First-principles data

According to optB88-vdW, Si2Cl6 adsorbed on bare C54-TiSi2(001) (coverage 0.64 per nm², reacted: split into Si2Cl2 (on Si and Ti), 3 × Cl (on Ti) and Cl (on Si and Ti), 4 Si-Cl bonds opened) (remark: not checked against measurements; the thin slab distorts; the surface is metastable, as it has a lower form; other products may be lower) has a reaction energy for chemisorption from the gas, with reaction at the surface (negative = exothermic) of -4.84 eV. According to r²SCAN+rVV10, GaEt3 adsorbed on bare NiAl(110) (coverage 1.08 per nm², reacted: split into GaC4H10 (on Al and Ni) and C2H5 (on Al and Ni), 1 Ga-C bond opened) (remark: this method missed its lab check; other products may be lower) has a reaction energy for chemisorption from the gas, with reaction at the surface (negative = exothermic) of -1.58 eV.